Computed values

| compound | system | functional | remark | lg(k_upper / s⁻¹) at 300 °C, 100 Pa of N₂ |
|---|---|---|---|---|
| gas-phase reaction Rh(cod)Cp → Rh(cyclo[CH2CH2CHCHCH2CHCHCH])Cp + H | cod: 1,5-cyclooctadiene | a collision-limit estimate on ωB97M(2)//PBE0-D3(BJ) with Lindemann falloff | not checked against measurements | -17.1 |
| gas-phase reaction RuOF3 → RuOF2 + F | - | a collision-limit estimate on ωB97M-V//PBE0-D3(BJ) with Lindemann falloff | not checked against measurements; a ground state's spin is unsure | -10.9 |
| the gas-phase reaction vtms → Si(CH3)3 + CH2CH | vtms: vinyltrimethylsilane, SiC5H12 | a collision-limit estimate on PBE0-D3(BJ) with Lindemann falloff | not checked against measurements | -17.5 |
| the gas-phase reaction MoOF4 → MoF4 + O | - | a collision-limit estimate on r²SCAN-D4//PBE0-D3(BJ) with Lindemann falloff | not checked against measurements | -37.6 |